Computed values

[HSE] beta-gallium sesquioxide, substitutional Ca impurity at the Ga site complexed with an O vacancy, O site: 3-fold Ga coordination, mean distance 1.91 Å, Ga site: 6-fold O coordination, mean distance 2.00 Å, net moment 0 μB (q = +1) and 1 μB (q = 0) (remark: one charge is never the lowest (negative U); such values missed their lab check): relaxation energy (charge +1, from the geometry of charge 0) = 2.05 eV
[DD-r2SCAN] cubic yttrium sesquioxide (space group Ia-3, No. 206), substitutional Ni impurity at the Y site, 6-coordinate Y site, mean Y–O bond length 2.28 Å, spin-only moments 1 μB (charge +2) and 0 μB (charge +1), charge +2 in a higher-lying local minimum (remark: the same atoms are lower as another defect; such values missed their lab check): relaxation energy (charge +2, from the geometry of charge +1) = 0.81 eV, Huang Rhys factor (charge +2, from the geometry of charge +1) = 27, effective phonon energy (charge +2, along the +2/+1 configuration coordinate) = 22 meV, relaxation energy (charge +1, from the geometry of charge +2) = 1.06 eV, Huang Rhys factor (charge +1, from the geometry of charge +2) = 33, effective phonon energy (charge +1, along the +2/+1 configuration coordinate) = 26 meV
[HSE] hexagonal lanthanum sesquioxide (space group P-3m1, No. 164), substitutional vanadium impurity at the La site, μ_tot(q = +1) = 1 μB, μ_tot(q = 0) = 2 μB (remark: such values missed their lab check): relaxation energy (charge +1, from the geometry of charge 0) = 1.42 eV, Huang Rhys factor (charge +1, from the geometry of charge 0) = 33, effective phonon energy (charge +1, along the +1/0 configuration coordinate) = 40 meV, relaxation energy (charge 0, from the geometry of charge +1) = 1.42 eV, Huang Rhys factor (charge 0, from the geometry of charge +1) = 35, effective phonon energy (charge 0, along the +1/0 configuration coordinate) = 36 meV